Simulation summary

Mo-N cleavage by aqueous OH⁻ etchant on surface-oxidized Mo nitride (surface cluster model MoO$_2$(OH)-NHMoO$_2$OH), 3 further explicit waters, etchant at 1 mol/L, hydrolysis / ωB97M-V/SMD//B3LYP-D4 (remark: this method missed its lab check; includes the metal's uptake of water; the metal may hold too few waters; forms with a further bridge, which can be much lower, were left out) / ΔG$_{RC}$ relative to isolated reactants (T = 25 °C) -81.3 kJ/mol / ΔG‡ (Mo–N cleavage, 25 °C, vs. separated reactants) -78.1 kJ/mol / ΔG$_{PC}$ relative to isolated reactants (T = 25 °C) -149.3 kJ/mol
cleavage of the Si–C bond in Si(CH$_3$)(OH)$_2$-CH$_3$, a molecular model of low-k organosilicate glass, by the OH⁻ ion in water, 3 further explicit waters, etchant at 1 mol/L, associative path / LC-ωPBE-D3(BJ)/SMD//B3LYP-D4 (remark: this method missed its lab check) / ΔG$_{RC}$ relative to isolated reactants (T = 25 °C) 2.7 kJ/mol / Gibbs free energy of the first transition state (Si-O bond formation) relative to the separated reactants at 25 °C 73.8 kJ/mol / relative Gibbs energy of the intermediate adduct (25 °C, separated reactants taken as zero) 64.5 kJ/mol / relative free energy of TS2 at 25 °C (Si-C cleavage and H transfer, separated reactants taken as zero) 151.5 kJ/mol / ΔG$_{PC}$ relative to isolated reactants (T = 25 °C) -87.0 kJ/mol
the aqueous cleavage of the Hf-O bond of Hf(OH)3-OY(OH)2(H2O) (a cluster model of doped or mixed HfO2) by H3PO4, 3 further explicit waters, etchant at 1 mol/L, a path on which the metal first binds the new group / ωB97M-V/SMD//B3LYP-D4 (remark: this method missed its lab check; includes the metal's uptake of water; the metal may hold too few waters; forms with a further bridge, which can be much lower, were left out) / ΔG$_{RC}$ relative to isolated reactants (T = 25 °C) -154.8 kJ/mol / Gibbs free energy of the first transition state (Hf-O bond formation) relative to the separated reactants at 25 °C -129.6 kJ/mol / Gibbs free energy of the first intermediate (bond intact, new non-water ligand on the metal) relative to the separated reactants at 25 °C -196.1 kJ/mol / ΔG(separated reactants → Int2) at 25 °C, with the bond still intact and a new ligand other than water on the metal -164.7 kJ/mol / free energy of the third transition state (Hf-O bond breaking) with respect to the isolated reactants at 25 °C -154.3 kJ/mol / ΔG$_{PC}$ relative to isolated reactants (T = 25 °C) -159.0 kJ/mol
the aqueous oxidation of the Si-H bond of Si-H at a corner of a ten-atom cage cut from silicon and capped with H, as on a (111) face (a cluster model of silicon) by ClO⁻, 3 further explicit waters, etchant at 1 mol/L, multistep oxidation / ωB97M-V/C-PCM//B3LYP-D4 (remark: this method missed its lab check) / ΔG$_{RC}$ relative to isolated reactants (T = 25 °C) 34.0 kJ/mol / Gibbs free energy of the first transition state (Si-O bond formation) relative to the separated reactants at 25 °C 55.6 kJ/mol / relative Gibbs energy of the intermediate adduct (25 °C, separated reactants taken as zero) 41.1 kJ/mol / G(TS2) − G(separated reactants), H–O forming, Si–H breaking, O–Cl breaking, 25 °C 93.2 kJ/mol / ΔG$_{PC}$ relative to isolated reactants (T = 25 °C) -364.7 kJ/mol
the aqueous cleavage of the Hf-O bond of Hf(OH)3-OHf(OH)3 (a cluster model of HfO2) by water, no further explicit waters, etchant at 1 mol/L, hydrolysis / ωB97M-V/C-PCM//B3LYP-D4 (remark: this method missed its lab check; includes the metal's uptake of water; the metal may hold too few waters; forms with a further bridge, which can be much lower, were left out) / ΔG$_{RC}$ relative to isolated reactants (T = 25 °C) -35.1 kJ/mol / ΔG‡ (Hf–O cleavage, 25 °C, vs. separated reactants) 38.9 kJ/mol / ΔG$_{PC}$ relative to isolated reactants (T = 25 °C) 43.1 kJ/mol
aqueous oxidation of the Si-H bond of Si-H on the dimer of a nine-atom cage cut from Si(100) and capped with H (a cluster model of silicon) by H2O2 with HCl, 3 further explicit waters, etchant at 1 mol/L, its parts already together, one-step oxidation / LC-ωPBE-D3(BJ)/SMD//B3LYP-D4 (remark: this method missed its lab check) / ΔG$_{RC}$ relative to isolated reactants (T = 25 °C) 23.9 kJ/mol / ΔG‡ (separated-reactant reference), Si-O and H-O formation with Si-H and O-O rupture and H transfer, 25 °C 154.8 kJ/mol / ΔG$_{PC}$ relative to isolated reactants (T = 25 °C) -395.8 kJ/mol
NH$_2$O⁻-induced Si–Si bond breaking in SiH(OSiH$_3$)$_2$–SiH$_3$ in water (cluster model for native silicon oxide), 3 further explicit waters, etchant at 1 mol/L, associative path / PBE0-D3(BJ)/SMD//B3LYP-D4 (remark: this method missed its lab check) / ΔG$_{RC}$ relative to isolated reactants (T = 25 °C) 33.2 kJ/mol / ΔG for forming the first intermediate, an adduct, from the separate reactants at 25 °C -12.5 kJ/mol / Gibbs energy change from the separated reactants to transition state 2 (Si–Si bond scission) at 25 °C 13.8 kJ/mol / ΔG of the second intermediate vs. separated reactants (bond broken, new group bound to the center, 25 °C) 5.0 kJ/mol / free energy of the H-transfer transition state TS3 relative to the isolated reactants at 25 °C 21.5 kJ/mol / ΔG$_{PC}$ relative to isolated reactants (T = 25 °C) -94.0 kJ/mol
reaction in which the F⁻ anion, accompanied by the NH$_4$⁺ cation, splits the Si–C bond of Si(OSiH$_3$)(OH)$_2$–CH$_3$ (a cluster model of a low-dielectric-constant organosilicate) in water, 3 further explicit waters, etchant at 1 mol/L, its parts already together, associative path / LC-ωPBE-D3(BJ)/SMD//B3LYP-D4 (remark: this method missed its lab check) / ΔG$_{RC}$ relative to isolated reactants (T = 25 °C) 21.2 kJ/mol / Gibbs free energy of the first transition state (Si-F bond formation) relative to the separated reactants at 25 °C 58.5 kJ/mol / relative Gibbs energy of the intermediate adduct (25 °C, separated reactants taken as zero) 44.7 kJ/mol / relative free energy of TS2 at 25 °C (Si-C cleavage and H transfer, separated reactants taken as zero) 177.0 kJ/mol / ΔG$_{PC}$ relative to isolated reactants (T = 25 °C) -59.5 kJ/mol
OH⁻-induced rupture of the Ge–Ge bond in the model germanium cluster Ge(GeH$_3$)$_2$(OH)-GeH$_3$ in water with N(CH$_3$)$_4$⁺ present, 3 further explicit waters, etchant at 1 mol/L, its parts already together, direct path with no adduct / ωB97M-V/SMD//B3LYP-D4 (remark: this method missed its lab check) / ΔG$_{RC}$ relative to isolated reactants (T = 25 °C) 2.4 kJ/mol / relative Gibbs energy ΔG of the intermediate (bond cleaved, incoming group bound to the central atom, 25 °C, separated reactants as zero) 44.1 kJ/mol / ΔG of TS2 vs. separated reactants (H transfer, 25 °C) 73.4 kJ/mol / ΔG$_{PC}$ relative to isolated reactants (T = 25 °C) 7.4 kJ/mol
breaking of the Si-Ge bond in a cluster model of SiGe, Si(OH)$_3$-GeH$_3$, by HF with H$_3$O⁺ participation in the aqueous phase, 3 further explicit waters, etchant at 1 mol/L, its parts already together, associative path / LC-ωPBE-D3(BJ)/SMD//B3LYP-D4 (remark: this method missed its lab check) / ΔG$_{RC}$ relative to isolated reactants (T = 25 °C) 21.0 kJ/mol / Gibbs free energy of the first transition state (Si-F bond formation and 2 H transfers) relative to the separated reactants at 25 °C 68.5 kJ/mol / ΔG for forming the first intermediate, an adduct, from the separate reactants at 25 °C 50.4 kJ/mol / ΔG(isolated reactants → transition state 2) for cleavage of the Si–Ge bond at 25 °C 96.6 kJ/mol / ΔG of the second intermediate vs. separated reactants (bond broken, new group bound to the center, 25 °C) 85.5 kJ/mol / ΔG$_{PC}$ relative to isolated reactants (T = 25 °C) -87.2 kJ/mol
aqueous-phase Si-O bond-breaking reaction between the H$_2$F$_3$⁻ anion and Si(OH)F$_2$-OH, 3 further explicit waters, etchant at 1 mol/L, associative path / PBE0-D3(BJ)/SMD//B3LYP-D4 (remark: this method missed its lab check) / ΔG$_{RC}$ relative to isolated reactants (T = 25 °C) 2.0 kJ/mol / G$_{rel}$ of the Si–F bond-forming, H-transfer transition state TS1 (25 °C, zero at separated reactants) 27.8 kJ/mol / ΔG for forming the first intermediate, an adduct, from the separate reactants at 25 °C -7.3 kJ/mol / ΔG of TS2 vs. separated reactants (H transfer, 25 °C) 12.7 kJ/mol / Gibbs free energy change from the separated reactants to the second intermediate, an adduct, at 25 °C 2.9 kJ/mol / free energy of the third transition state (Si-O bond breaking) with respect to the isolated reactants at 25 °C 23.9 kJ/mol
wet-etch scission of the Si-Si bond of the Si-rich SiN_x model cluster Si(NH$_2$)$_3$-SiH$_3$ by HF$_2$⁻, 3 further explicit waters, etchant at 1 mol/L, associative path / ωB97M-V/SMD//B3LYP-D4 (remark: this method missed its lab check) / ΔG$_{RC}$ relative to isolated reactants (T = 25 °C) 25.7 kJ/mol / Gibbs free energy of the first transition state (Si-F bond formation) relative to the separated reactants at 25 °C 30.0 kJ/mol / ΔG for forming the first intermediate, an adduct, from the separate reactants at 25 °C -22.9 kJ/mol / ΔG$_{TS2}$ relative to the free reactants (Si-F bond forming, T = 25 °C) 39.2 kJ/mol / Gibbs free energy change from the separated reactants to the second intermediate, an adduct, at 25 °C 4.8 kJ/mol / Gibbs free energy of TS3 relative to separated reactants (Si–Si cleavage, 25 °C) 26.9 kJ/mol
F⁻-induced rupture of the Si-O linkage in the Si(C$_6$H$_5$)(OH)$_2$-OSiH$_3$ cluster (a model of a low-k film or a silane monolayer) in aqueous solution, 3 further explicit waters, etchant at 1 mol/L, associative path / r2SCAN-D4/SMD//B3LYP-D4 (remark: this method missed its lab check) / ΔG$_{RC}$ relative to isolated reactants (T = 25 °C) 0.4 kJ/mol / Gibbs free energy of the first transition state (Si-F bond formation) relative to the separated reactants at 25 °C 27.7 kJ/mol / relative Gibbs energy of the intermediate adduct (25 °C, separated reactants taken as zero) 27.2 kJ/mol / ΔG(isolated reactants → transition state 2) for cleavage of the Si–O bond at 25 °C 51.0 kJ/mol / ΔG$_{PC}$ relative to isolated reactants (T = 25 °C) 13.3 kJ/mol
acid hydrolysis of the In–P bond in the InP cluster model In(OH)$_2$(H$_2$O)-PH$_2$ by aqueous H$_3$O⁺, 4 further explicit waters, etchant at 1 mol/L, hydrolysis / ωB97M-V/SMD//B3LYP-D4 (remark: this method missed its lab check; includes the metal's uptake of water; the metal may hold too few waters) / ΔG$_{RC}$ relative to isolated reactants (T = 25 °C) -47.9 kJ/mol / ΔG‡ of the first step (H transfer) measured from the separated reactants at 25 °C 48.0 kJ/mol / Gibbs energy of the reaction intermediate referenced to the infinitely separated reactants (bond still intact, nothing newly coordinated to the metal except water, 25 °C) -19.6 kJ/mol / ΔG(isolated reactants → transition state 2) for cleavage of the In–P bond at 25 °C -11.9 kJ/mol / ΔG$_{PC}$ relative to isolated reactants (T = 25 °C) -25.1 kJ/mol
oxidative attack of the ClO⁻ ion in water on the Si–Si bond of Si(OH)$_2$-Si at a (100)-type edge of the hydrogen-terminated Si10 cage model of silicon, 3 further explicit waters, etchant at 1 mol/L, one-step oxidation / ωB97M-V/C-PCM//B3LYP-D4 (remark: this method missed its lab check) / ΔG$_{RC}$ relative to isolated reactants (T = 25 °C) 12.1 kJ/mol / Gibbs energy of the transition state relative to the separated reactants (2 Si-O bonds form, Si-Si breaks and O-Cl breaks, 25 °C) 30.1 kJ/mol / ΔG$_{PC}$ relative to isolated reactants (T = 25 °C) -494.6 kJ/mol
the aqueous cleavage of the Sn-O bond of Sn(OH)3-OSn(OH)3 (a cluster model of SnO2) by water, 4 further explicit waters, in pure water, hydrolysis / r2SCAN-D4/SMD//B3LYP-D4 (remark: this method missed its lab check; includes the metal's uptake of water; the metal may hold too few waters; forms with a further bridge, which can be much lower, were left out) / ΔG$_{RC}$ relative to isolated reactants (T = 25 °C) -121.0 kJ/mol / ΔG(TS) relative to separated reactants (Sn–O bond breaking, H transfer, 25 °C) -82.4 kJ/mol / ΔG$_{PC}$ relative to isolated reactants (T = 25 °C) -96.4 kJ/mol
hydrolytic Si–O bond scission of SiH$_3$-OH by H$_3$O⁺ in aqueous acid, 3 further explicit waters, etchant at 1 mol/L, associative path / LC-ωPBE-D3(BJ)/SMD//B3LYP-D4 (remark: this method missed its lab check; probably too high, as the hydronium must stay beside the bond) / ΔG$_{RC}$ relative to isolated reactants (T = 25 °C) 29.1 kJ/mol / relative Gibbs energy of the intermediate adduct (25 °C, separated reactants taken as zero) 49.0 kJ/mol / ΔG$_{PC}$ relative to isolated reactants (T = 25 °C) 29.6 kJ/mol
reaction of the OH⁻ anion with Si(OH)F$_2$–OSiH$_3$ (model compound for SiO$_2$) that cleaves the Si–O linkage in water, 2 further explicit waters, etchant at 1 mol/L, associative path / r2SCAN-D4/SMD//B3LYP-D4 (remark: this method missed its lab check) / ΔG$_{RC}$ relative to isolated reactants (T = 25 °C) -48.5 kJ/mol / Gibbs free energy of the first transition state (Si-O bond formation and 2 H transfers) relative to the separated reactants at 25 °C -1.1 kJ/mol / relative Gibbs energy of the intermediate adduct (25 °C, separated reactants taken as zero) -65.7 kJ/mol / ΔG(isolated reactants → transition state 2) for cleavage of the Si–O bond at 25 °C -20.8 kJ/mol / ΔG$_{PC}$ relative to isolated reactants (T = 25 °C) -56.3 kJ/mol
wet chemical oxidation of the Si-Si bond in silicon (cluster model SiF$_3$-SiH(SiH$_3$)$_2$) by aqueous HO$_2$⁻, 3 further explicit waters, etchant at 1 mol/L, multistep oxidation / r2SCAN-D4/SMD//B3LYP-D4 (remark: this method missed its lab check) / ΔG$_{RC}$ relative to isolated reactants (T = 25 °C) 13.8 kJ/mol / relative Gibbs energy of the intermediate adduct (25 °C, separated reactants taken as zero) -62.6 kJ/mol / Gibbs free energy of TS2 (Si–O formation, Si–Si and O–O cleavage, H transfer) relative to the separated reactants at 25 °C -63.6 kJ/mol / ΔG$_{PC}$ relative to isolated reactants (T = 25 °C) -573.0 kJ/mol
GeH(GeH$_3$)(OH)-GeH$_3$ + H2O + H$_3$O⁺ in water, Ge-Ge bond cleavage by acid hydrolysis (cluster model of germanium), 3 further explicit waters, etchant at 1 mol/L, direct path with no adduct / LC-ωPBE-D3(BJ)/SMD//B3LYP-D4 (remark: this method missed its lab check; probably too high, as the hydronium must stay beside the bond) / ΔG$_{RC}$ relative to isolated reactants (T = 25 °C) 18.7 kJ/mol / TS Gibbs energy relative to the separated reactants at 25 °C (Ge-O formation, Ge-Ge rupture, H transfer) 184.0 kJ/mol / ΔG$_{PC}$ relative to isolated reactants (T = 25 °C) 23.4 kJ/mol
acid hydrolysis of the Ti–O bond in the TiO$_2$ cluster model TiF$_3$-OTi(OH)$_3$ by aqueous H$_3$O⁺, 3 further explicit waters, etchant at 1 mol/L, hydrolysis / LC-ωPBE-D3(BJ)/SMD//B3LYP-D4 (remark: this method missed its lab check; includes the metal's uptake of water; the metal may hold too few waters; forms with a further bridge, which can be much lower, were left out) / ΔG$_{RC}$ relative to isolated reactants (T = 25 °C) -33.7 kJ/mol / ΔG‡ (Ti–O cleavage, 25 °C, vs. separated reactants) 9.6 kJ/mol / ΔG$_{PC}$ relative to isolated reactants (T = 25 °C) 4.9 kJ/mol
the aqueous cleavage of the Ga-O bond of Ga(OH)2(H2O)-OSi(OH)3 (a cluster model of a silicate of Ga) by HF with H3O⁺, 3 further explicit waters, etchant at 1 mol/L, its parts already together, a path on which the metal first binds the new group / ωB97M-V/SMD//B3LYP-D4 (remark: this method missed its lab check; includes the metal's uptake of water; the metal may hold too few waters; forms with a further bridge, which can be much lower, were left out) / ΔG$_{RC}$ relative to isolated reactants (T = 25 °C) -50.5 kJ/mol / Gibbs free energy of the first intermediate (bond intact, new non-water ligand on the metal) relative to the separated reactants at 25 °C -75.8 kJ/mol / ΔG of TS2 vs. separated reactants (H transfer, 25 °C) -43.0 kJ/mol / ΔG(separated reactants → Int2) at 25 °C, with the bond still intact and a new ligand other than water on the metal -51.4 kJ/mol / free energy of the third transition state (Ga-O bond breaking) with respect to the isolated reactants at 25 °C -30.0 kJ/mol
reaction of the OH⁻ anion with In(OH)F(H$_2$O)–NHIn(OH)$_2$(H$_2$O) (model compound for InN) that cleaves the In–N linkage in water, 3 further explicit waters, etchant at 1 mol/L, hydrolysis / r2SCAN-D4/SMD//B3LYP-D4 (remark: this method missed its lab check; includes the metal's uptake of water; the metal may hold too few waters; forms with a further bridge, which can be much lower, were left out) / ΔG$_{RC}$ relative to isolated reactants (T = 25 °C) -69.0 kJ/mol / ΔG$_{PC}$ relative to isolated reactants (T = 25 °C) -85.8 kJ/mol
Ge-Sn bond oxidation in an aqueous medium with H$_2$O$_2$ as the oxidizing agent (GeSn represented by a GeH$_2$(OH)-SnH$_3$ cluster), 3 further explicit waters, etchant at 1 mol/L, multistep oxidation / ωB97M-V/C-PCM//B3LYP-D4 (remark: this method missed its lab check) / ΔG$_{RC}$ relative to isolated reactants (T = 25 °C) 26.0 kJ/mol / Gibbs free energy of the first transition state (Ge-O bond formation and 2 H transfers) relative to the separated reactants at 25 °C 105.6 kJ/mol / relative Gibbs energy of the intermediate adduct (25 °C, separated reactants taken as zero) 99.3 kJ/mol / free energy of the second transition state (formation of the Sn-O bond with cleavage of the Ge-Sn and O-O bonds) with respect to the isolated reactants at 25 °C 130.0 kJ/mol / ΔG$_{PC}$ relative to isolated reactants (T = 25 °C) -335.7 kJ/mol